Crystal  Space group  Case  Functional  Remark  Result
orthorhombic Cd₄SSe₂Te  Pma2  neutral sulfur antisite on the selenium site (site 1 of 2), 32-atom cell, μi = μi(pure element)  r2SCAN+SOC  doubtful: it includes the strain energy of another functional's geometry  formation energy E_f -0.08 eV
tetragonal In₂GaAl₃Sb₆  P-4m2  neutral antimony vacancy (site 1 of 3), 24 atoms/cell  r2SCAN meta-GGA  -  average outward breathing displacement of the defect's nearest neighbours -0.255 Å; largest host-atom relaxation distance 0.947 Å
Ba2GeO4  I4/mmm  (001) surface, 6.5 Å film  DFT-LDA  doubtful: it includes the strain energy of another functional's geometry  surface energy 0.48 J m⁻²
Hf3Ti4TaN8  R-3m  neutral Ti vacancy (site 1 of 2), 32-atom cell, from the pure elements  PET-OMat-S (machine-learned potential)  -  formation energy E_f 1.95 eV
tetragonal ZrPdAl₅  P4/mmm  platinum substituting for palladium, substitution level 1/4  r2SCAN meta-GGA  -  substitution energy -0.77 eV
orthorhombic LaRu₂AlO₆ (010)  Pmn2₁  film 11.1 angstroms in thickness  DFT (PBEsol)  -  N(E) within ~0.2 eV of EF 0.736 states/eV per atom
rhombohedral Cd₃Zn₄S₄Se₃  R3m  neutral cadmium vacancy (site 3 of 3), 42-atom cell, μi = μi(pure element)  MACE-MPA-0 (machine-learned potential)  -  formation energy E_f 2.71 eV
HfCl2Br2  P2/c  Te substituting for Br, 1 in 12  HSE06+D3(BJ)  -  computed widest band gap in the vicinity of the Fermi level 1.413 eV; computed occupied-unoccupied gap 1.384 eV; M_tot per cell 1 μ_B; maximum site-projected spin moment 0.601 μ_B
MgAs2O6  P-31m  (11-20) surface, 4.8 Å film  HSE06 hybrid DFT  -  computed energy gap 3.98 eV
hexagonal LaPdP  P6₃/mmc  calcium substituting for lanthanum, substitution level 1/8  HSE06 hybrid DFT  doubtful  N(E) within ~0.4 eV of EF 0.128 states/eV per atom
Co2Pt5Ni3  C2/m  (100) surface, 16.3 Å film  DFT (PBEsol)  -  avg. NN distance rNN 2.559 Å; z_max − z_min of the slab's atomic positions 15.20 Å; shortest interatomic distance 2.447 Å
tetragonal Ca₂CoPt₃Si₄  P-4m2  neutral cobalt antisite on the silicon site (site 2 of 3), 30-atom cell, μi = μi(pure element)  r2SCAN+rVV10  doubtful: it includes the strain energy of another functional's geometry  formation energy E_f 1.38 eV
tetragonal MoNi₂Al (110)  P4/mmm  film 5.7 angstroms in thickness  DFT (PBEsol)  -  computed energy gap 0.00 eV
V3C2  P4/mbm  -  PET-MAD-S 1.6 (machine-learned potential)  -  Voigt–Reuss–Hill shear modulus 183.9 GPa; Young's modulus (Voigt–Reuss–Hill average) 441.6 GPa; c11 515.6 GPa; c12 104.5 GPa; c13 106.3 GPa; c33 549.0 GPa
alpha-sodium monouranate (100)  -  film 14.2 angstroms in thickness  r2SCAN+D3(BJ)  -  conduction band minimum below the vacuum level 4.13 eV
Al6PAs5  C2  (100) surface, 17.9 Å film  vdW-DF-cx  doubtful: it includes the strain energy of another functional's geometry  surface energy 0.95 J m⁻²